formula; space group; system; experimental value; theory; computed band gap [eV]
lithium thioantimonate; P-43m; -0.5% biaxial strain parallel to (001); -; HISS; 2.76
Pb2CdSnTe4; R3m; -; -; PBE0+SOC; 0.76
ordered ZnS0.5Se0.5; I-42d; -0.5% biaxial strain parallel to (110); -; HSE06; 2.77
scheelite-type HfSiO4; I41/a; +1.2% biaxial strain in the (110) plane; unstrained HfSiO4 (amorphous): band gap 6.0 eV; HSE12s; 6.87
boron phosphide; P-6m2; -2% strain applied along the [1-100] axis; unstrained BP (adamantine, F-43m): band gap 2.0 eV (300 K); HISS; 1.24
FeP; Cmcm; -; -; AM05; 0.00
In3GaSe2S2; Cm; at 1.5 GPa; -; r2SCAN+D3(BJ); 1.47
ordered Mg0.2Zn0.8S; I-4; -; -; PBEsol+D3(BJ); 2.24
InGa2Al3P6; P3m1; -; -; HISS+SOC; 2.19
Sr2LaFe2RuO9; P-3m1; -; -; r2SCAN+SOC; 0.00
NbMo; Fd-3m; -; -; HSE03; 0.00
black orthorhombic cesium lead iodide; -; -; -; PBEsol+D3; 2.49